## Zr3TiPb2N2 (zirconium titanium lead nitride) (P3m1)
anisotropic Eliashberg theory in PBEsol results
superconducting transition temperature from anisotropic Eliashberg theory: 0.4 K